First-principles data

Formula & Space group & Case & Method & Surface energy σ [J/m²] \\
\hline
Ga$_{3}$PAs$_{2}$ & Cc, #9 & (0 1 0)-oriented surface, 5.9 Å film & MACE-MPA-0 (machine-learned potential) & 0.67 \\